Simulation summary

Q: What does rev-vdW-DF2 give for C2H4 on Si-terminated HfSi(210) (b < c < a setting)?
A: The shortest C-Hf distance (adsorbate C, surface Hf) is 2.65 angstrom, the d_C–H of the adsorbed species is 1.09 angstrom and the length of the C–C bond in the adsorbed state is 1.36 angstrom.

Task: estimate the r2SCAN+rVV10 result for hexafluorobutadiene adsorbed on hydroxylated monoclinic HfO2(001), with 7.6 bridging OH per nm² (coverage 0.95 per nm², intact) (remark: at best metastable, as a reacted form is lower in r2SCAN+rVV10).
Answer: shortest adsorbate–surface C–Hf distance 2.43 angstrom, shortest adsorbate–surface C–O distance 1.36 angstrom, shortest H···F hydrogen-bond distance (surface O-H donor) 1.93 angstrom, largest Δd(C-C) on adsorption 0.189 angstrom and maximum change in C–F bond length upon adsorption 0.078 angstrom